First-principles data

| Crystal | Space group | System | Theory | Frequency ω at which the normalized cumulative κL of 100 nm grains reaches 50% [cm⁻¹] | Frequency ω at which the normalized cumulative κL of 100 nm grains reaches 90% [cm⁻¹] |
|---|---|---|---|---|---|
| CuFeCr4Se8 | F-43m, #216 | at 300 K | r2SCAN | 59 | 120 |
| Ba6TeSe5 | C2/m, #12 | at 600 K | r2SCAN+rVV10 | 50 | 88 |
| α-NaVO3 | - | at 300 K | r2SCAN | 116 | 796 |
| BaCuScTe2Se | Cmcm, #63 | at 600 K | r2SCAN+rVV10 | 44 | 126 |
| ordered FeSe1.5S0.5 | Pm, #6 | at 300 K | r2SCAN | 127 | 226 |
| ZnMnSeS | R3m, #160 | at 300 K | r2SCAN | 62 | 132 |
| In2SnS | I-42d, #122 | at 300 K | r2SCAN+rVV10 | 37 | 107 |
| Li8PtO6 | R-3, #148 | at 300 K | r2SCAN | 83 | 311 |
| Ti2O(PO4)2 | C2/m, #12 | at 600 K | r2SCAN | 96 | 409 |
| TiAs2O7 | C2/c, #15 | at 600 K | r2SCAN | 76 | 287 |
| Cs2NaAgF6 | Fm-3m, #225 | at 300 K | r2SCAN | 42 | 98 |
| AgCuIn2S4 | I-42m, #121 | at 300 K | r2SCAN | 51 | 105 |
| Mn2VO6 | P4_2/mnm, #136 | at 300 K | r2SCAN+U | 167 | 331 |
| KYGeS4 | P2_1, #4 | at 300 K | r2SCAN+rVV10 | 44 | 168 |
| monoclinic Ga2S3 | - | at 300 K | r2SCAN | 60 | 120 |
| CrSbSe4 | C2/m, #12 | at 300 K | r2SCAN+rVV10 | 64 | 115 |
| PSe | C2/m, #12 | at 600 K | r2SCAN+rVV10 | 77 | 150 |
| Tm2MgSe4 spinel | - | at 300 K | r2SCAN+rVV10 | 44 | 118 |
| alpha-Gd2NCl3 | - | at 300 K | r2SCAN | 65 | 443 |
| YZnAsO | P4/nmm, #129 | at 600 K | r2SCAN | 87 | 434 |
| wurtz-stannite AgCd2GaSe4 | - | at 300 K | r2SCAN+rVV10 | 30 | 87 |
| Ba2HfZrO6 | Fm-3m, #225 | at 600 K | r2SCAN | 129 | 319 |
| O3-NaCoO2 | R-3m | at 300 K | r2SCAN+U | 184 | 352 |
| Gd4B4O11F2 | C2/c, #15 | at 300 K | r2SCAN | 64 | 338 |